crystal  space group  system  functional  remark  result
an isolated pair of neutral Zn and Bi atoms  -  lowest electronic state found, positive if the Bi end is positive  scalar-relativistic r2SCAN  -  dipole moment at a separation of 1.4 Å -0.17 D; dipole moment at a separation of 1.5 Å -0.49 D; dipole moment at a separation of 1.6 Å -0.78 D; dipole moment at a separation of 1.8 Å -1.27 D; dipole moment at a separation of 2 Å -1.66 D; dipole moment at a separation of 2.2 Å -1.96 D
pristine Mo(110)  -  reaction MoCl5 → MoCl4* + Cl* at a full inhibitor layer of pinacolborane (bound by HBpin → BC6H12O2* + ½ H2; 2.6 per nm²), lateral cell area: 1.54 nm²  rev-vdW-DF2//r2SCAN+rVV10  not checked against measurements; an unconfirmed saddle; the adsorbed precursor is ionized, so this holds only at about one per cell  surface reaction barrier starting from the adsorbed state 1.74 eV
Si-Cl cleavage by OH⁻(aq) in SiCl<sub>2</sub>(OH)-Cl  -  extra explicit waters: 3, etchant: 1 M, mechanism: associative  r2SCAN-D4/SMD//B3LYP-D4  this method missed its lab check  G(reactant complex) − G(separated reactants) at 25 °C -54.9 kJ mol⁻¹; Gibbs free energy of the first transition state (Si-O bond formation) relative to the separated reactants at 25 °C 7.0 kJ mol⁻¹; ΔG<sub>IM</sub> relative to the sum of the isolated reactants (adduct intermediate, T = 25 °C) 4.1 kJ mol⁻¹; ΔG‡ of TS2 (Si–Cl scission with 3 H transfers, 25 °C) measured from the separated reactants 14.6 kJ mol⁻¹; ΔG of the product complex vs. separated reactants (25 °C) -136.7 kJ mol⁻¹
gas-phase reaction Al(iBu)Cl2 → AlCl2 + iBu  -  -  a collision-limit estimate on CCSD(T)//PBE0-D3(BJ)  not checked against measurements  log10 of the upper limit to the high-pressure-limit rate constant (s⁻¹) at 200 °C -17.5; log10 of the upper limit to the high-pressure-limit rate constant (s⁻¹) at 300 °C -11.0; log10 of the upper limit to the high-pressure-limit rate constant (s⁻¹) at 400 °C -6.4
polar orthorhombic Hf<sub>0.25</sub>Zr<sub>0.75</sub>O<sub>2</sub> (S.G. 29, Pca21), 4.69% O site vacancies, uncompensated  -  zero stress, one Zr<sub>24</sub>Hf<sub>8</sub>O<sub>61</sub> special quasirandom structure (SQS)  DFT (PBEsol)  not checked against measurements  isotropic aggregate bulk modulus, (K<sub>V</sub> + K<sub>R</sub>)/2 196 GPa; Hill shear modulus, G<sub>H</sub> 101 GPa
substitutional N at the O site in a-InGaZnO with In:Ga:Zn = 4:2:3  -  n-type limit (E<sub>F</sub> at the CBM), chemical potentials set by ½N<sub>2</sub> and ½O<sub>2</sub>, original first shell of the O site: Zn at 1.90 Å, In at 2.05 and 2.19 Å  DD-PBE0  a learned potential made the glass; not checked against measurements, and a related check on crystals missed; one site in one model; may include the glass's own relaxation  energy required to form the defect in charge state +1 5.40 eV; energy required to form the defect in charge state -1 3.56 eV
dissociative electron capture by gaseous Ir(C<sub>2</sub>H<sub>4</sub>)(CO) to form the Ir(CO)⁻ anion and neutral C<sub>2</sub>H<sub>4</sub>  -  -  CCSD(T)//ωB97X-D3(BJ)  not checked against measurements; includes a large, rough spin-orbit shift  thermochemical threshold E<sub>th</sub>(0 K) 0.15 eV
silyl-transfer reaction TaF<sub>5</sub> + SiH<sub>4</sub> → Ta(SiH<sub>3</sub>)F<sub>4</sub> + HF in the gas phase  -  -  ωB97X-D3(BJ)  -  Δ‡S at 298 K and 1 bar (singlet PES, referenced to separated reactants) -127.7 J/(mol K); change in zero-point energy on going from the free reactants to the singlet transition state 4.4 kJ mol⁻¹
gas-phase reaction MoCl5 + HOSiH2OSiH2OH → Mo(OSiH2OSiH2OH)Cl4 + HCl  -  path: proton relay through the neighboring OH; second reactant: a molecular model of a pair of neighbouring silanols; surface modeled: silica  transition-state theory with Eckart tunneling on ωB97M-V//ωB97X-D3(BJ)  not checked against measurements; the direct proton transfer may be lower; overstated, as the saddle lies below the reactants  log10 rate constant (cm3 molecule-1 s-1, 100 °C, high-P limit) -15.3; log10 rate constant (cm3 molecule-1 s-1, 200 °C, high-P limit) -15.7; log10 rate constant (cm3 molecule-1 s-1, 300 °C, high-P limit) -15.9; log10 rate constant (cm3 molecule-1 s-1, 400 °C, high-P limit) -16.1
hydroxylated α-cristobalite SiO<sub>2</sub>(101) (single silanols, 4.9 OH/nm²)  -  Zr atom (in Cl3H2HfO3Zr; bonded to 2 O and 3 Cl) of the adsorbed product of the step Hf-O-H* + ZrCl4 → Hf-O-ZrCl3* + HCl (earlier: HfCl4 binds at O-H and loses Cl as HCl, then H2O replaces the grafted group's Cl with OH, releasing HCl (three times)), adsorbed at a surface density of 0.61 × 10¹⁴ per cm²  PBEsol ΔSCF on r2SCAN+rVV10 geometries  its lab check passed, but had no case like this; its calibration, in a metal, may not carry over; the product may have lower forms; less sure for a transition metal in a compound  E<sub>B</sub>(Zr 3d5/2) (adsorbate-free surface E<sub>vac</sub> = 0, calibrated to one experimental line) 187.80 eV
SrTiO<sub>3</sub> with the perovskite structure  -  film orientation: (001), in-plane lattice: clamped to LaNiO<sub>3</sub>, space group: I4cm, axes: pseudocubic with a ≤ b  DFT (PBEsol)  not checked against measurements  a-axis length 3.796 angstrom; lattice parameter b 3.796 angstrom; length of lattice vector c 4.006 angstrom; volume per formula unit 57.71 Å^3; avg. ∠M–X–M (X = anion linking MX₆ octahedra) 168.0 °
Cl⁺ fragment ion production via e⁻ + IrFCl → IrF + Cl⁺ + 2e⁻ in the gas phase  -  -  ωB97M-V//ωB97X-D3(BJ)  not checked against measurements; includes a large, rough spin-orbit shift  thermochemical threshold E<sub>th</sub>(0 K) 17.04 eV
ZrO<sub>2</sub>(-111) (monoclinic, clean surface)  -  ordered monolayer of the thiol C10H5F17S (R-SH → RS* + H*, R = 1H,1H,2H,2H-perfluorodecyl, H* on a surface anion), grafting density 3.38 molecules/nm², 3 per simulation cell  BEEF-vdW on rev-vdW-DF2 geometries  this kind of calculation missed its lab check; such changes were mostly too negative; protons moved, so the layer isn't quite the equation's product  work function shift relative to the uncoated surface, from the vacuum potential step in the absence of band bending 0.49 eV
an O vacancy near the interface of amorphous Al2O3 on amorphous InGa3Zn2O8  -  2.3 Å into the amorphous InGa3Zn2O8 from interface 2, total charge +2, reaction: H in the O vacancy + H on a nearby anion → the vacancy + H2  r2SCAN meta-GGA  one path at one site in one model; the H2 is bound to the site; the end is hardly a minimum; more than one step, with one saddle converged; not checked against measurements  reverse barrier 0.00 eV
pair of neutral Y and Hg atoms in vacuum  -  most stable electronic state found, E = 0 for the dissociated atoms  scalar-relativistic ωB97M-V  not checked against measurements  energy relative to the separated atoms at R = 0.8 Å 696.7 eV; energy relative to the separated atoms at R = 0.9 Å 426.0 eV; energy relative to the separated atoms at R = 1 Å 266.5 eV; energy relative to the separated atoms at R = 1.1 Å 171.1 eV; energy relative to the separated atoms at R = 1.2 Å 112.4 eV; energy relative to the separated atoms at R = 1.3 Å 75.05 eV
dissociation of adsorbed SiF<sub>2</sub>I<sub>2</sub> into adsorbed SiF<sub>2</sub>I and adsorbed I on the Ru/Si-terminated (110) surface of CsCl-type RuSi  -  -  harmonic transition-state theory on r2SCAN+rVV10//rev-vdW-DF2  the same calculation in rev-vdW-DF2 missed its lab check on barriers; an adsorbed state has a lower form, perhaps behind a barrier; it probably has a faster way to split  log10 k<sub>fwd</sub> (s⁻¹) at 200 °C 8.7; log10 k<sub>fwd</sub> (s⁻¹) at 300 °C 9.5; log10 k<sub>fwd</sub> (s⁻¹) at 400 °C 10.1
amorphous hydrogenated silicon carbonitride (a-SiCN:H) containing 39 at.% hydrogen (Si<sub>36</sub>N<sub>22</sub>C<sub>28</sub>H<sub>54</sub> model)  -  reaction Si-C + H2 → Si-H + H-C of one molecule with one Si-C bond, attack on Si bonded to 2 N and 2 C, cleaving one 1.92 Å bond to C that carries 1 H and 3 Si, at 93°, 102° and 146° to that bond, site chosen for low TS energy  PBE0-D3(BJ) on r2SCAN+rVV10 geometries  barely checked against measurements; the glass is a bond-switching model; other bonds change too; probably about 0.2 eV too low, to judge by coupled cluster on molecules  TS energy (relative to the isolated molecule and bare glass) 1.72 eV; transition-state energy above the molecule's lowest state beside the bond 1.86 eV
PtF adsorbed on Si-terminated PtSi(011) (axes b < a < c)  -  -  rev-vdW-DF2  some starts fell apart, so it may be short-lived  net charge of the adsorbed species by Bader analysis -0.98 e; work function shift on adsorption at 1 adsorbate per 1.58 nm² 0.60 eV; harmonic ν<sub>max</sub> of the adsorbate 548 1/cm
low-density a-InGaZnO<sub>4</sub> (ρ = 5.53 g/cm³)  -  In atom (bonded to 4 O; 2.87 Å from the defect) at interstitial H (charge -1; as H on metal; nearest metals Zn at 1.7 Å, In at 1.9 Å, Zn at 2.9 Å, In at 2.9 Å and In at 3.4 Å)  LAK on r2SCAN geometries  such values missed their lab check, which had only other elements; a learned potential made the glass; usually not the lowest form at this charge  ¹¹⁵In quadrupolar coupling constant C_Q -149 MHz
amorphous Ta39Al14N47  -  without spin, neighbours within 0.45 Å of the summed covalent radii  r2SCAN meta-GGA  a learned potential made the glass  mean number of Al nearest neighbors per Al atom 1.04; partial coordination number of N around Al 3.17; partial coordination number of Ta around Al 4.94; partial coordination number of Al around N 0.97; partial coordination number of Ta around N 3.74; partial coordination number of Al around Ta 1.80
amorphous Si3N4 with 4.3 NH2 and 4.3 NH per nm²  -  reaction BuCCH → C6H9* + H* (by C-H scission, opening one of the surface's Si-N bonds; BuCCH = 1-hexyne), 1.16 nm² cell, gas at 10 Pa  transition-state theory on HSE06-D3(BJ)//r2SCAN+rVV10  r2SCAN+rVV10 missed its lab check on sticking probabilities; its edge-sharing tetrahedra may be unusually reactive; one patch of a glass that a learned potential made; the slab has a lower form  Arrhenius E<sub>a</sub> of the reaction from the adsorbed state at 250 °C 1.56 eV; lg(k/s⁻¹) for the reaction starting from the adsorbed state, 250 °C -3.0; common logarithm of the rate coefficient for the reverse process (per second) at 250 °C 0.7; log10 of the site-normalised forward rate (s⁻¹) at 250 °C, reverse step neglected -8.4
O⁺ fragment ion production via e⁻ + ClO<sub>3</sub>F → ClO<sub>2</sub>F + O⁺ + 2e⁻ in the gas phase  -  -  CCSD(T)//ωB97X-D3(BJ)  not checked against measurements  thermochemical threshold E<sub>th</sub>(0 K) 15.61 eV
NiSi  #62  MnP-type, b < a < c, uniaxial tension along [011], all other stress components relaxed  r2SCAN meta-GGA  the structure may change to another form before the highest stress  lowest normal-mode frequency of a small supercell at tensile strain ε = 18.8% (centre-of-mass translations omitted, negative for an unstable mode) 2.51 THz
BiPtSe  P213  r2SCAN structure  r2SCAN meta-GGA  -  average carrier speed at the Fermi level 5.06 ×10⁵ m/s